Simulation summary

adsorbed W monomer on a pseudomorphic Ir double layer on Ru(0001); r2SCAN+rVV10 (remark: the program warned about an electronic state; the added element's arrangement is assumed); adatom–Ir bond length (shortest) at the most stable site 2.33 Å; vertical distance above the outermost atom of the clean surface, at the minimum-energy site 1.74 Å; Bader charge at the preferred adsorption site 0.88 e; magnitude of the adatom's Hirshfeld magnetic moment (spin only) at the lowest-energy site 0.00 μB; hcp−fcc hollow-site energy difference -0.246 eV
dimer-reconstructed (100) face of Si$_{0.5}$Ge$_{0.5}$ with OH bound to each dimer's silicon atom and H to its germanium partner, alternating sides along the row, etch step (*Ge)2(*GeH)Si(OH) + HF(g) + HF(g) → (*Ge)2SiF(OH) + *GeH2 + HF(g) (HF breaking the Si-Ge dimer bond, with a second HF as the proton's relay), fourfold-coordinated Si, initially 1.66 Å from O and 2.39/2.39/2.46 Å from its Ge neighbors, 2.46 Å bond dissociates, 1.22 nm² simulation cell; rev-vdW-DF2//r2SCAN+rVV10 (remark: not checked against measurements; one random arrangement of the alloy); pre-reaction coadsorption energy of the two molecules (negative values indicate binding) -1.34 eV; energy of reaction for infinitely separated reactants and products -1.23 eV; E(separated products) − E(separated reactants) at the best site found -1.31 eV; energy of the adsorbed products relative to the separated reactants -1.67 eV; desorption energy E$_{des}$ of the volatile product 0.44 eV
amorphous Ga-Zn oxide (Ga:Zn = 5:1), O atom (bonded to 3 Ga at 1.85 to 1.98 Å), defect-free, quenched sample 4; r2SCAN with semicore states (remark: such values missed their lab check; a learned potential made the glass); ¹⁷O C_Q 6.14 MHz
diamond (C), oxygen on a lattice site neighboring germanium on a lattice site, charge +1, spin 1/2, about Cs symmetry, nucleus: C with 4 C at 1.53 to 1.54 Å, 3.7 Å from the atom with the most spin, mean of 2 alike; r2SCAN on HSE06 geometries (remark: in a test radical the isotropic part was over 25% off the all-electron value); A$_{iso}$(¹³C) 12.7 MHz; dipolar ¹³C hyperfine coupling constant T (A∥ = a$_{iso}$ + 2T) 1.62 MHz
wurtzite GaN (space group P63mc), F on N's site next to P on N's site, charge +1, spin 1/2, about C1 symmetry, nucleus: Ga with 3 N at 1.91 to 1.94 Å, 2.96 Å from the atom with the most spin; HSE06 (remark: this charge is never the stable one; the isotropic part lacks core polarization); ⁶⁹Ga A-tensor eigenvalue of least magnitude 315 MHz; middle principal value of A(⁶⁹Ga) by magnitude 318 MHz; ⁶⁹Ga A-tensor eigenvalue of largest magnitude 437 MHz
bare β-Ga2O3(010), Si atom (in Cl4Si2; bonded to 2 Cl and Si, and to O of the surface; Si-Cl 2.05 to 2.09 Å, Si-Si 2.36 Å, Si-surface O 1.64 Å) of reacted Si2Cl6 (split into Cl4Si2 (on O) and 2 × Cl (on Ga)), coverage 0.73 per nm²; HSE06 ΔSCF on r2SCAN+rVV10 geometries (remark: not checked against measurements; the surface is metastable, as it has a lower form; other products may be lower); BE(Si 2p3/2) − BE(Si 2p3/2, Si bonded to 3 Cl and Si in Si$_{2}$Cl$_{6}$ gas) -1.46 eV
the aqueous reaction CH3C(O)OOH + GeH(GeH3)(SiH3)2 → CH3COOH + Ge(OH)(GeH3)(SiH3)2, undissociated molecules at 1 mol/L in pure water, no explicit solvent; r2SCAN-D4/SMD//B3LYP-D4 (remark: checked against only a few measurements); ΔG$_{rxn}$ at 25 °C -334.6 kJ mol⁻¹
three-step thermal ALD cycle (Ti(C$_{6}$H$_{6}$)$_{2}$ / Si$_{2}$Cl$_{6}$ / H$_{2}$) depositing TiSi$_{2}$ on Si-terminated C49-TiSi$_{2}$(021) with axes a < c < b, doses: 10 Pa for 2 s then 100 Pa for 10 s then 100 Pa for 10 s, with 5 s purges; a mean-field microkinetic model on optB88-vdW//rev-vdW-DF2 (worse than guessing on published processes) (remark: this model missed its lab check; growth from the precursor alone may be false; the model has no sink for the precursor's carbon, so any that stays limits growth; no growth of TiSi2, with solid C favoured; that may be false, as this functional puts deposition too far uphill; the lack of growth may be false, as a ligand can't leave in the model); net Si gain per ALD cycle at a substrate temperature of 200 °C 0.00 atoms/nm²; net Ti gain per ALD cycle at a substrate temperature of 200 °C 0.00 atoms/nm²
GaInS$_{2}$Se in a single α-In$_{2}$Se$_{3}$-type layer with bottom-up stacking S, Ga, Se, In, S, the polar form is the one with its fourfold metal below, uniform polarization reversal at fixed lattice, at the transition state; r2SCAN+rVV10 (remark: not checked against measurements); min. Ga-S bond length (Ga CN 6) 2.40 Å; longest Ga–S contact around Ga in 6-fold coordination 2.46 Å; min. Ga-Se bond length (Ga CN 6) 2.63 Å; longest Ga–Se contact around Ga in 6-fold coordination 2.88 Å; min. In-S bond length (In CN 4) 2.48 Å; longest In–S contact around In in 4-fold coordination 2.51 Å
interstitial sulfur just below the Co/Si-terminated (110) surface of CoSi$_{2}$, S in its lowest-energy position at 2.15–4.3 Å depth, 1.2 atoms nm⁻²; r2SCAN+rVV10 on rescaled rev-vdW-DF2 geometries (remark: the same calculation in rev-vdW-DF2 missed its lab check on pure metals; a host atom moved far off its site); absorption energy E$_{abs}$ (S from gaseous H$_{2}$S minus H$_{2}$, negative values exothermic) 3.84 eV; energy with respect to surface-adsorbed S 5.18 eV
monoclinic ZrO$_{2}$, nitrogen at an interstitial site, total magnetic moment 1 μB for q = -2 and 0 μB for q = -3; HISS (remark: one charge is never the lowest (negative U); the host also self-traps holes; such values missed their lab check); vertical photoluminescence energy for hole capture at charge -3 1.64 eV; vertical hole photoionization energy of the defect in charge state -2 5.40 eV
amorphous In-Ga-Zn oxide (In:Ga:Zn = 2:3:1), O atom (bonded to 1 In and 2 Ga; 2.92 Å from the defect) at an O vacancy holding two H (charge +2; as one H on metal and a hydroxyl; the missing O was bonded to 1 In and 2 Ga; nearest metals Ga at 1.8 Å, In at 2.2 Å, Ga at 2.5 Å, Ga at 3.4 Å and Ga at 3.8 Å); r2SCAN (remark: not checked against measurements; a learned potential made the glass; without the cell's charged background, about 0.2 eV higher per unit of positive charge; with the core hole its sign may differ); ΔE$_{B}$(O 1s, initial state) with respect to the pristine-film O average 0.24 eV; O 1s BE shift (initial state only, same atom, defective minus pristine) -0.01 eV